Computed values

PBEsol gives a N-for-O substitution (2-fold site) in α-UH2O4 (1-in-24 replacement) a total spin magnetic moment of the cell of 1 Bohr magnetons.
PBEsol gives a neutral Cs vacancy (site 2 of 2) in ordered Cs0.6Li0.4Br in Imm2, no. 44 (30-atom supercell) (remark: doubtful: it relaxed to a cell whose proportions differ from the given one's by over 8%) a total spin magnetic moment of the cell of 0.657 Bohr magnetons and a highest spin moment of any atom of 0.099 Bohr magnetons.
r²SCAN predicts that Ge substituting for Co in Mn2CoAl in F-43m (1 in 8) (remark: doubtful: the run may have ended in a false, metastable or unconverged electronic or spin state) has a total spin magnetic moment of the cell of 69 Bohr magnetons and a highest spin moment of any atom of 3.876 Bohr magnetons.
r²SCAN gives a neutral Ni vacancy (next to 4 N) in NiRbC2N2Br in I4/mmm, no. 139 (28-atom supercell) (remark: doubtful) a total spin magnetic moment of the cell of 2 Bohr magnetons and a highest spin moment of any atom of 1.611 Bohr magnetons.
HSE06 predicts that a Re-for-Zn substitution in IGZO (InGaZnO4) in R3m, no. 160 (1-in-4 replacement) (remark: doubtful) has a total spin magnetic moment of the cell of 0.250 Bohr magnetons and a highest spin moment of any atom of 0.019 Bohr magnetons.
HSE06 gives a Mg-for-Na substitution in sodium carbide (NaC) in Immm, no. 71 (1-in-16 replacement) (remark: doubtful) a total spin magnetic moment of the cell of 0.000 Bohr magnetons and a highest spin moment of any atom of 0.000 Bohr magnetons.
BLYP predicts that a Pb-for-Ga substitution in Sr3Ga3Ge2TaO14 in P321, no. 150 (1-in-6 replacement) has a total spin magnetic moment of the cell of 1 Bohr magnetons and a highest spin moment of any atom of 0.231 Bohr magnetons.
TASK gives a P-for-S substitution in MnCd4S4Se in I-4, no. 82 (doped with 25% phosphorus) a total spin magnetic moment of the cell of 4 Bohr magnetons and a highest spin moment of any atom of 4.088 Bohr magnetons.